Calculated properties

NbTe2 (R3m); r2SCAN+rVV10; lowest optical phonon at the zone centre (negative if imaginary) 100.0 cm⁻¹
ScInNb$_{2}$S$_{4}$Se$_{4}$, two-dimensional (2D) nanosheet, biaxially strained in plane by +1%; DFT-PBE; mean distance to the nearest neighbour 2.504 Å; height between the outermost atoms 3.098 Å; shortest distance from S to its first shell of neighbours 2.347 Å; longest distance from S to its first shell of neighbours 2.755 Å
ZrMoO$_{5}$ (zirconium molybdenum oxide) (Pm); DFT-PBE (remark: without LO-TO splitting); highest zone-center phonon 840 cm⁻¹
ordered Ba$_{0.25}$Ca$_{0.75}$O (C2/m), ε$_{biax}$ = -2.25% in the (010) plane; PBE+D3(BJ); energy relative to the unstrained cell 9.592 meV/atom; mean in-plane stress, positive in tension -4.417 GPa
CaSrTi$_{2}$O$_{6}$ (calcium strontium titanium oxide) (Amm2), ε$_{biax}$ = -3% in the (001) plane, all other strains zero; DFT-PBEsol; electron effective mass 0.55 electron masses
InGaAl4P6 (C222), uniaxial strain ∥ [010]: +1.5%, transverse dimensions constant; SevenNet-l3i5 (machine-learned potential); energy relative to the unstrained cell 1.642 meV/atom; uniaxial stress, positive in tension 1.607 GPa
V4Ni4SnSi3 (P-43m); PET-OMat-S (machine-learned potential); lowest optical phonon at the zone centre (negative if imaginary) 129.9 cm⁻¹
intermetallic PdNiIn$_{2}$ (P2$_{1}$/m); DFT-PBE; density of states within about 0.2 eV of the Fermi level 0.466 states/eV per atom
CoPt2PdSi4 (Pm), +2% biaxial strain in the (100) plane, other dimensions held; PET-OMat-S (machine-learned potential); energy relative to the unstrained cell 12.35 meV/atom; mean in-plane stress, positive in tension 6.541 GPa
CuIn (R-3m); DFT-PBEsol; density of states within about 0.2 eV of the Fermi level 0.355 states/eV per atom; mean Fermi velocity 12.05 10⁵ m/s
ordered Ga$_{0.75}$Al$_{0.25}$Sb (R3m), [0001], [1$\bar{1}$00] shear strain component = +1.12%; SevenNet-l3i5 (machine-learned potential); energy relative to the unstrained cell 0.178 meV/atom; shear stress 0.171 GPa
intermetallic Ta$_{3}$Mo (P4/mmm), ε$_{biax}$ = -0.75% in the (001) plane; EAM (force field); volume 17.2 Å³ per atom
ZnSnS$_{2}$ (zinc tin sulfide), two-dimensional (2D) nanosheet; DFT-HSE06 (remark: doubtful); ionization energy 6.56 eV
Cd2BeS2Se (Imm2); PET-OMAD-S (machine-learned potential) (remark: without LO-TO splitting); highest zone-center phonon 501 cm⁻¹
InSb (indium antimonide) (P4/mmm), initially P4/mmm; SCAN (remark: doubtful: it includes the strain energy of another functional's geometry); formation energy 0.12 eV per atom; vs experiment: InSb (F-43m): formation enthalpy -31.13 kJ/mol (298 K)
Sn$_{2}$CSi$_{2}$ (R3m); SevenNet-0 (machine-learned potential); elastic constant C44 20.83 GPa; Poisson's ratio (Hill average) 0.380; Vickers hardness (empirical estimate) 2.261 GPa; longitudinal speed of sound in a polycrystal 3.982 km/s; transverse speed of sound in a polycrystal 1.753 km/s; elastic Debye temperature 214.1 K
CoCuAl5 (Cm); DFT-PBEsol; volume 14.1 Å³ per atom
GaAl3As4 (Amm2), +1.2% biaxial strain in the (100) plane; GFN1-xTB (tight binding); lowest optical phonon at the zone centre (negative if imaginary) 42.40 cm⁻¹
ordered In$_{0.8}$Al$_{0.2}$As (R3m), [0001], [1$\bar{1}$00] shear strain component = +4.5%; PET-OMAD-S+D3(BJ) (machine-learned potential); energy relative to the unstrained cell 3.679 meV/atom; shear stress 0.974 GPa
MnPdCo2 (P4mm); DFT-PBEsol; calculated band gap 0.00 eV
ReNiAs (F-43m), on the lattice of ReNiSb; DFT-PBEsol (remark: doubtful: differences from other cells or methods may come from unequal k-meshes, smearings or other settings; without LO-TO splitting); highest zone-center phonon 181 cm⁻¹
Sc2AgCu (P4mm); AM05; density of states within about 0.2 eV of the Fermi level 1.313 states/eV per atom; mean Fermi velocity 1.677 10⁵ m/s
KCuH$_{3}$ (potassium copper hydride) (I4/mcm), +2.4% [110] uniaxial strain, lateral dimensions fixed; PET-OMat-S+D3(BJ) (machine-learned potential) (remark: doubtful: the cells may differ in a second way, such as a distortion that only some of them made, so their differences needn't come from the stated change; without LO-TO splitting); highest zone-center phonon 1536 cm⁻¹
intermetallic Ru$_{2}$Rh (C2/c); DFT-PBE; density of states within about 0.2 eV of the Fermi level 0.933 states/eV per atom; Drude plasma energy (mean over directions) 6.117 eV; resistivity times mean free path, ρλ (mean over directions) 6.706 10⁻¹⁶ Ω m²